DFT results

the reactant complex of the gas-phase silylation MoCl4 + SiH4 → Mo(SiH3)Cl3 + HCl, triplet by ωB97M-V//ωB97X-D3(BJ) (remark: not checked against measurements) → 298 K enthalpy referenced to the isolated reactants -8.1 kJ/mol